Computed values

Calculations on Al1 Li3 P2 in Ibam, #72 with PBEsol yield an average electron effective mass of 0.59 mₑ. Calculations on Sn4Se3Te in Cmmm with LDA yield a theoretical band gap of 0.0 eV.